Relaxed structures from a DFT study of a free-standing (112) film of 10 cation layers cut from tetragonal (P42/nmc) HfO2; indexed on a 3.6 × 3.6 × 5.2 Å cell, bare

They can include metastable forms, forms that only their symmetry keeps from distorting, and reference structures, such as a clean host or a free molecule. Many lattices were held, and may come from another functional. Learned potentials proposed many of the starting structures, and made any amorphous part.

A film (20 Hf and 40 O atoms), relaxed in r2SCAN+rVV10:
60
Lattice="5.0421 0 0 0 7.2123 0 0 0 31.6" pbc="T T F"
O 2.008 2.153 6.985
O 4.457 5.043 7.261
Hf 2.893 0.589 7.796
Hf 2.97 3.825 7.771
O 2.02 5.904 7.779
O 4.265 2.233 7.877
Hf 0.365 5.557 8.931
O 4.449 0.103 9.086
O 1.527 3.729 9.28
O 1.904 0.882 9.488
Hf 0.217 2.099 9.589
O 4.009 4.083 9.683
O 1.277 5.788 10.914
O 4.032 1.811 11.141
Hf 2.543 4.19 11.222
Hf 2.536 0.403 11.427
O 1.433 2.405 11.527
O 3.689 5.977 11.559
O 1.197 0.267 12.949
O 3.823 3.847 12.856
Hf 0.007 2.239 13.056
Hf 4.997 5.842 13.085
O 1.324 4.33 13.184
O 3.725 0.653 13.307
O 1.289 2.154 14.708
O 3.78 5.715 14.712
Hf 2.495 0.488 14.938
Hf 2.51 4.105 14.868
O 3.809 2.512 15.064
O 1.256 6.079 15.096
O 3.754 0.347 16.534
O 1.268 3.989 16.506
Hf 0.025 2.37 16.661
Hf 0.01 5.966 16.732
O 1.232 0.704 16.891
O 3.786 4.353 16.889
O 3.837 2.203 18.293
O 1.198 5.742 18.415
Hf 2.512 0.618 18.545
Hf 2.564 4.228 18.513
O 1.323 2.589 18.652
O 3.74 6.224 18.742
O 3.871 4.092 20.04
O 1.084 0.453 20.073
Hf 5.025 2.454 20.172
Hf 5.017 5.879 20.378
O 3.528 1.046 20.458
O 1.24 4.282 20.685
O 3.55 5.987 21.916
Hf 2.3 0.759 22.01
O 0.613 1.975 22.112
O 0.989 6.34 22.32
O 3.109 2.754 22.515
Hf 2.151 4.513 22.669
O 3.293 0.624 23.723
Hf 4.665 2.267 23.803
O 0.495 4.165 23.82
Hf 4.588 6.244 23.829
O 3.1 5.029 24.339
O 0.508 0.703 24.615
